Calculated properties

O_i near the SiO2/4H-SiC interface, polar (0001) and (000-1) faces, 4.9 Å deep on the 4H-SiC side of interface 2, C-face 4H-SiC(000-1)/SiO2, 1 C + 2 Si bonds at q = +2, 3 Si bonds at q = -2; HSE (remark: one site in one model; this method missed its lab check; includes rebonding); vertical +1 → 0 trap level referenced to the VBM of 4H-SiC 2.07 eV; relaxation energy after the vertical transition from charge +1 to 0 1.93 eV; mass-weighted atomic displacement on charge capture or emission, ΔQ (+1/0) 9.8 amu^½ Å